Simulation summary

The reaction [C2H3O2]* + Ru(dmbd)(CO)3 → [C2H3O2]Ru(dmbd)(CO)2* + CO (Ru(dmbd)(CO)3 = tricarbonyl(2,3-dimethylbutadiene)ruthenium) at a full inhibitor layer of acetic acid (bound by AcOH + OH* → C2H3O2* + H2O; 0.7 per nm²) on SiOCH, modeled as methylated amorphous SiO₂ with 2.8 Si-CH₃ and 1.4 OH per nm² (1.45 nm² cell, gas at 10 Pa) was studied in transition-state theory on r²SCAN+rVV10 (remark: not checked against measurements; from a constrained structure, not a true saddle; one patch of a glass that a learned potential made; the slab may have a lower form; with estimated vibrations), where its log10(ν / s⁻¹) of the reaction out of the adsorbed state at 250 °C equals 11.9 and its log10 of the rate constant from the adsorbed state in s⁻¹ at 250 °C equals -6.2.

the reaction H2* + O* → OH* + H* on Si-terminated tetragonal MoSi2(112) was studied in r²SCAN+rVV10//rev-vdW-DF2 (remark: not checked against measurements), where its reaction energy E_rxn, non-interacting separate adsorbates equals -1.14 eV.

Within r²SCAN on r²SCAN+rVV10 geometries, a surface In atom (bonded to 4 O, and to N of the adsorbate; 1.1 Å below the adsorbate-free surface's top heavy atom) beside intact adsorbed Hf(NMe2)4 on bare non-crystalline InGaZnO₄ (coverage 0.86 per nm²) (remark: one small patch, and a learned potential made the glass; partly dissociated, with a bond stretched by over 18%) is found to have a ground-state Bader charge of In of 1.82 e and a Q_Bader of In (final state, incl. core-hole charge) of 2.23 e.

Within r²SCAN+rVV10, an N atom (bonded to 2 C) of intact adsorbed 1,2,4-triazole on Ru(0001) with 1 ML of H in fcc sites (coverage 0.99 per nm²) is found to have a length of the shortest nitrogen–carbon bond of 1.32 Å, a d_max(N–C) of 1.35 Å and a height along the surface normal, measured from the adsorbate-free slab's topmost heavy atom of 4.7 Å.

Hf(NMe2)4 adsorbed on diamond(100)-(2×1), with one H on each dimer atom (coverage 0.99 per nm², intact) was studied in HSE06-D3//r²SCAN+rVV10 (remark: not checked against measurements), where its electronic adsorption energy ΔE_ads, exothermic negative equals -0.78 eV.

initially bare m-HfO₂(1̄11) at an oxygen replacement density of 6.9 nm⁻², with 2 F taking the place of each O (1.31 nm² cell) was studied in r²SCAN+rVV10, where its E_VBM − E_vac of the slab equals -9.44 eV and its LUMO level of the slab relative to vacuum equals -4.94 eV.

Within HSE06+D3(BJ)//r²SCAN+rVV10, a 2-atom Al cluster on a free monolayer of MoS2, with one top S in 16 missing (lowest form found, unreacted with the surface) (remark: the same calculation in r2SCAN+rVV10 missed its lab check; the flat form isn't level) is found to have an average binding energy per atom of the supported cluster, free-atom reference (positive = bound) of 3.45 eV.

The reaction HfCl4 → HfCl3* + Cl* at a full inhibitor layer of benzotriazole (bound by benzotriazole → C6H4N3* + ½ H2; 4.7 per nm²) on bare (111) face of copper (1.48 nm² cell) was studied in rev-vdW-DF2//r²SCAN+rVV10 (remark: not checked against measurements), where its reaction energy to the adsorbed products, relative to the separated reactants equals 2.31 eV.

A Zn atom (bonded to 5 O; to 4 O without the defect; 3.00 Å from the defect) at an O vacancy holding one H (charge -1; as H on metal; the missing O was bonded to 3 In and 1 Zn; nearest metals Ga at 1.6 Å, In at 1.7 Å, In at 2.4 Å, Zn at 3.0 Å and In at 3.6 Å) in a-In–Ga–Zn–O with cation ratio In:Ga:Zn = 2:1:1 was studied in HSE06 on r²SCAN geometries (remark: such values missed their lab check; a learned potential made the glass; metals trap two of the electrons, and in HSE06 such forms are almost never as stable as charge +1), where its C_Q(⁶⁷Zn) equals -10.2 MHz.

Within RPBE ΔSCF on r²SCAN+rVV10 geometries, a C atom (bonded to 3 H and N; one of 3 alike) of intact adsorbed AlH3(NMe3) on pristine NiAl (110) facet (coverage 1.08 per nm²) (remark: not checked against measurements; the hole is probably overscreened in this small cell; a charge-transfer final state, so the main line may lie higher) is found to have a core-level C 1s binding-energy shift (relative to C bonded to 3 H and N in gaseous AlH3(NMe3), after adding the adsorbate-free surface's work function) of -0.32 eV.

Within LAK, orthorhombic SrPtSn (Pnma) (r2SCAN structure, axes b < a < c) is found to have a mean Fermi velocity vF of 5.95 ×10⁵ m/s.

gaseous CHFClI⁻ (doublet, in loosely held pieces, anion of: chlorofluoroiodomethane) was studied in ωB97X-D3(BJ), where its C–H distance equals 1.096 Å, its C–F distance equals 1.341 Å, its C–Cl distance equals 1.718 Å and its C–I distance equals 3.800 Å.

Within scalar-relativistic PBE0, a pair of neutral S and Cl atoms in vacuum (lowest electronic state found, relative to the separate atoms) (remark: not checked against measurements) is found to have a V(r = 1 Å) of 74.51 eV, a V(r = 1.1 Å) of 45.53 eV, a V(r = 1.2 Å) of 26.66 eV, a V(r = 1.3 Å) of 14.66 eV, a V(r = 1.4 Å) of 7.161 eV and a V(r = 1.5 Å) of 2.543 eV.

adsorbed N atom on the bare (110) surface of GaAs (coverage 0.74 per nm²) was studied in rev-vdW-DF2//r²SCAN+rVV10 (remark: the same calculation in r2SCAN+rVV10 missed its lab check; a bond of the surface opens), where its electronic adsorption energy ΔE_ads, exothermic negative equals -3.58 eV and its adsorption energy relative to ½ N₂ equals 1.58 eV.

one Rh atom on free-standing pristine monolayer 1T-HfS2 (where it lands) was studied in r²SCAN+rVV10 (remark: this method missed its lab check), where its out-of-plane distance from the center plane of the sheet equals 2.03 Å.

electron ionization of gaseous TiF₄(NH₃) with neutral loss of TiF₄ to leave NH₃⁺ and 2 free electrons was studied in PBE0-D3(BJ)//ωB97X-D3(BJ) (remark: not checked against measurements), where its thermochemical threshold at 0 K equals 10.75 eV.

V_O near the Al₂O₃/In₀.₅Ga₀.₅As(001) interface (As-terminated In₀.₅Ga₀.₅As) (1.0 Å into the amorphous Al2O3 from interface 1, the upper As-terminated (001) face of In0.5Ga0.5As against Al2O3, total charge +1, reaction: H in the O vacancy → the vacancy + H on a nearby anion) was studied in HISS (remark: one path at one site in one model; more than one step, with one saddle converged; not checked against measurements), where its Ea,fwd equals 2.22 eV and its reverse reaction barrier equals 0.58 eV.

substitutional Cu on the Ni site 4.4 Å below the Ni-terminated δ-Ni₂Si(100) surface (axes b < a < c) was studied in RPBE on rescaled rev-vdW-DF2 geometries (remark: the same calculation in rev-vdW-DF2 missed its lab check on pure metals; the clean slab may be magnetic), where its Cu-for-Ni substitutional energy E_subst (reference states: pure solid Cu, pure ferromagnetic solid Ni) equals 0.71 eV.

A H-on-N substitution (H_{N}) in wurtzite aluminum nitride (P6₃mc) (charge -2, H relaxed off the site, like an interstitial beside a vacancy) was studied in r2SCAN (remark: its structure depends on the supercell's size), where its H displacement from the ideal lattice site equals 1.33 Å.

Within B3LYP-D4/C-PCM, the second transition state in the aqueous cleavage of the Nb-O bond of NbO(OH)2-ONbO(OH)2 (a cluster model of Nb2O5) by H2O2 (keeping its O-O bond) (3 further explicit waters, etchant at 1 mol/L, a path on which the metal first binds the new group; at this point: H transfer) is found to have an interatomic distance r(Nb-O) for the bond to the departing group of 2.138 Å and a magnitude of the imaginary wavenumber of 445 1/cm.

cyclo-CH₂CH₂CH₂CH₂CHCH adsorbed on Pt(111) was studied in detailed balance with unit sticking on optB88-vdW//rev-vdW-DF2 (remark: the same calculation in rev-vdW-DF2 missed its lab check on binding energies), where its log10 of the desorption rate constant in s⁻¹ at 200 °C equals 1.8, its log10 of the desorption rate constant in s⁻¹ at 300 °C equals 4.5 and its log10 of the desorption rate constant in s⁻¹ at 400 °C equals 6.3.

Within harmonic transition-state theory on RPBE//rev-vdW-DF2, SiClI₂* dissociation to SiClI* + I* on the NiSi(111) surface exposing both Ni and Si (remark: the surface itself rearranges; a bond is so stretched that an adsorbate may be little more than its pieces) is found to have a log₁₀(k_−1/s⁻¹), reverse step, per site with θ = 1 for each reacting adsorbate, T = 300 °C of 5.3.

Within r2SCAN, an unsupported 1.9-nm-thick nanosheet with (110) faces, made of cubic RuAl (ruthenium aluminide) (Pm3̄m) (9 atomic layers, with 7.9 F atoms/nm² adsorbed in an ordered layer on the top face) (remark: this method missed its lab check on elements' work functions) is found to have an average work function of the top and bottom surfaces of 4.88 eV.

The band of the Si-H stretch of SiH bonded to Ge and two Si (one mode per cell) at the reacting site after the step Si2H6(g) → Si2H5* + H* (at two bonded surface atoms (bare Ge and bare Ge)) on otherwise H-covered Si(110) (1.3 nm² cell) was studied in PBEsol (remark: not checked against measurements; the product may have lower forms; rough, from few k-points), where its sum of the two in-plane components of the infrared intensity per cell equals 55 km/mol.

Within r2SCAN, an O atom (bonded to 1 In and 4 Zn; to 1 In and 3 Zn without the defect; 3.31 Å from the defect) at an O vacancy holding one H (charge -1; as H on metal; the missing O was bonded to 1 In and 2 Zn; nearest metals Zn at 1.9 Å, Zn at 2.2 Å, In at 2.4 Å, In at 2.8 Å and Zn at 3.1 Å) in amorphous In-Ga-Zn oxide (In:Ga:Zn = 2:1:3) (remark: not checked against measurements; a learned potential made the glass; it may ionize in a larger cell; metals trap two of the electrons, and in HSE06 such forms are almost never as stable as charge +1; without the cell's charged background, about 0.2 eV higher per unit of positive charge; with the core hole its sign may differ) is found to have an O 1s BE shift (initial state only) vs. mean O BE of the defect-free film of 0.48 eV and a ΔEB(O 1s, initial state) with respect to the same site in the defect-free cell of 0.31 eV.

the surface reaction BH₃* + F* ⟶ BH₂* + HF* on the Mo(321) slab was studied in RPBE//rev-vdW-DF2, where its reaction barrier referenced to the separately adsorbed reactants equals 1.73 eV.

Within HSE06, H interstitial in an amorphous Ga-Zn mixed oxide (Ga:Zn = 1:1 by moles of metal) (162-atom sample no. 4) (remark: a learned potential made the glass; not checked against measurements; the RPA puts such levels lower in energy) is found to have a conduction band minimum minus the (+1/-1) transition level from the lowest formation energy over sites in each charge state (only the hydride included for -1) of -0.25 eV and a trap depth below EC of the (+1/-1) level, with the energetically preferred site taken for each charge of -0.25 eV.

wurtzite AlN alloyed with Gd at 8.33% of the cation sites ((0001) film at -1% biaxial strain, one quasi-random Al44Gd4N48 cell, uniform polarization reversal through the layered hexagonal structure) was studied in r²SCAN+rVV10 (remark: 4f levels left out), where its transition-state volume per cation equals 19.74 Å3, its c/a ratio at the transition state equals 1.477 and its theoretical E_gap (at the transition state) equals 2.96 eV.

Within rev-vdW-DF2, surface-bound SiN(CH₃)₂ on silicon-terminated NiSi₂(111) is found to have a shortest N–Si bond length between adsorbate and surface of 1.94 Å, a shortest Si–Ni bond length between adsorbate and surface of 2.45 Å, a shortest adsorbate-surface Si-Si bond length of 2.46 Å, a d(C–N) in the adsorbate of 1.49 Å and a d(N–Si) in the adsorbate of 1.99 Å.

Cl⁻ formation from gaseous SnCl₂I by electron-induced ion-pair dissociation, leaving SnClI⁺ was studied in PBE0-D3(BJ)//ωB97X-D3(BJ) (remark: not checked against measurements), where its thermochemical threshold at 0 K equals 7.66 eV.

aqueous Sn-O scission with HF₂⁻ as the etching species (Sn(OH)₃-OSn(OH)₃ cluster for SnO₂) (no further explicit waters, etchant at 1 mol/L, an alternative to the lowest path found, a path on which the metal first binds the new group) was studied in PBE0-D3(BJ)/SMD//B3LYP-D4 (remark: this method missed its lab check; the metal has fewer neighbors than in many solids, so may react far more easily than its film; the metal may hold too few waters; with so few waters the separated reactants lie too high, so the etchant seems too reactive; ωB97M-V's barriers on metals are below measured ones; forms with a further bridge, which can be much lower, were left out), where its activation free energy at 25 °C (largest rise from the reactants or any earlier minimum) equals 92.3 kJ/mol.

CH₃NHCHC(a) → CH₂NHCHC(a) + H(a) on the Ni(111) facet was studied in harmonic transition-state theory on rev-vdW-DF2 (remark: this method missed its lab check on barriers), where its log10 of the forward rate constant in s⁻¹ at 200 °C equals 6.9, its log10 of the forward rate constant in s⁻¹ at 300 °C equals 8.0, its log10 of the forward rate constant in s⁻¹ at 400 °C equals 8.9 and its log₁₀(k_−1/s⁻¹), reverse step, per site with θ = 1 for each reacting adsorbate, T = 300 °C equals 8.0.